Calculated properties

crystal  symmetry  system  method  remark  result
intermediate of the gas-phase reaction HfCl4 + SiH3OSiOSiH3 → Hf(SiCl(OSiH3)2)Cl3  -  singlet, with both the old and the new bonds; second reactant: a molecular model of a twofold Si, which is a silylene; surface modeled: silica  r2SCAN-D4//ωB97X-D3(BJ)  not checked against measurements  ΔH_298 with respect to the isolated reactants -93.4 kJ/mol
α-quartz SiO2(0001) (9.7 geminal silanols per nm²) with adsorbed Cl2  -  molecular adsorption, coverage 0.70 nm⁻²  RPBE-D3//r2SCAN+rVV10  the same calculation in r2SCAN+rVV10 missed its lab check  adsorption energy, negative when adsorption is favourable -0.20 eV
W  Im-3m  free-standing 1.27 nm diameter [100] nanowire, 25 atoms per repeat, 300 K, current along the wire  PBEsol on rescaled r2SCAN geometries  not checked against measurements  ballistic conductance at E − E_F = -0.2 eV 19.0 G₀; ballistic conductance at E − E_F = -0.1 eV 21.6 G₀; ballistic conductance at E − E_F = +0.1 eV 17.1 G₀; ballistic conductance at E − E_F = +0.2 eV 18.1 G₀
Ir(CH2CHCH2)(CO)3 + H → Ir(CO)3 + CH3CHCH2 reaction with all species adsorbed on Al/Ir-terminated IrAl(110)  -  -  rev-vdW-DF2  this method missed its lab check; only an estimate, as no saddle converged  activation barrier from reactants adsorbed at infinite separation 0.77 eV
aqueous Si-O scission with H3PO4 as the etching species (SiF3-OGe(OH)3 cluster for SiGe oxide)  -  3 additional explicit water molecules, 1 M etchant, associative mechanism  PBE0-D3(BJ)/SMD//B3LYP-D4  this method missed its lab check  ΔG of adduct intermediate IM4 with respect to the separate reactants at 25 °C 30.3 kJ/mol; relative free energy ΔG of the Si–O bond-breaking transition state TS5 at 25 °C (separated reactants taken as zero) 35.6 kJ/mol; ΔG of the product complex vs. separated reactants (25 °C) 21.0 kJ/mol
one Mn atom on free-standing pristine monolayer 1T-PtSe2  -  -  rev-vdW-DF2 on r2SCAN+rVV10 geometries  the same calculation in r2SCAN+rVV10 missed its lab check; may not be converged  adsorption energy at the most stable site, relative to the isolated atom (positive = bound) 2.45 eV; transition-state energy for penetration relative to the free atom -1.19 eV
HfO2 in the orthorhombic Pbcn structure with 25% Ge substitution on the cation sublattice  -  fully relaxed, single Hf24Ge8O64 SQS  r2SCAN+rVV10  not checked against measurements  min(a_pc, b_pc, c_pc) 4.809 Å; median of the three pseudocubic lattice parameters 5.063 Å; maximum pseudocubic lattice parameter 5.553 Å
isolated Mo⁰–Tc⁰ atom pair  -  lowest electronic state found, unrestricted calculation  scalar-relativistic r2SCAN  -  S² expectation value at an internuclear distance of 1.3 Å 0.76; S² expectation value at an internuclear distance of 1.4 Å 0.76; S² expectation value at an internuclear distance of 1.5 Å 0.77; S² expectation value at an internuclear distance of 1.6 Å 0.93; S² expectation value at an internuclear distance of 1.8 Å 1.17; S² expectation value at an internuclear distance of 2 Å 1.97